First-principles data

Mn₂CoGa [No. 216], bismuth replacing gallium, substituted fraction x = 1/8 | DFT (r2SCAN) (remark: doubtful: the run may have ended in a false, metastable or unconverged electronic or spin state) | D(E) averaged from about 0.4 eV below to about 0.4 eV above E_F: 0.370 states/eV per atom | spin polarization near the Fermi level: 11.56 % | M_tot per cell: 66 μB | largest on-site spin moment: 3.734 μB
ScHfRhZn [P4mm], Al substituting for Zn, 1 in 8 | DFT-PBEsol | D(E) averaged from about 0.4 eV below to about 0.4 eV above E_F: 0.673 states/eV per atom
In₇GaSe₆S₂ [No. 156] | r2SCANh | calculated largest E_g near the Fermi energy: 1.335 eV | calculated occupied-unoccupied gap: 1.335 eV
Zn₂Si₂PAs₃ [No. 5] | PBEsol+D3(BJ) | ΔE_f: -0.1 eV/atom